Computed values

| compound | space group | system | functional | remark | result |
|---|---|---|---|---|---|
| Ge2SeS | - | atomically thin sheet | LDA | - | average nearest-neighbor distance 2.427 Å; thickness between the outermost atoms 2.662 Å; a-axis lattice constant 5.513 Å; unit cell dimension b 5.524 Å; mean separation ⟨d⟩ between selenium and its 5 closest neighbors 2.717 Å; mean separation ⟨d⟩ between sulfur and its 5 closest neighbors 2.684 Å |
| Nb2AsP | Imm2, #44 | - | PET-OMat-S (machine-learned potential) | - | lowest optical-branch frequency at the BZ center (negative for an imaginary mode) 154.7 cm-1 |
| L10-ordered MnGa | - | - | revPBE | - | net spin moment 1.25 μB per atom |
| LiMgFe4O8 | F-43m | - | PBEsol | not the ground state; doubtful: the run may have ended in a false, metastable or unconverged electronic or spin state | net spin moment 1.06 μB per atom |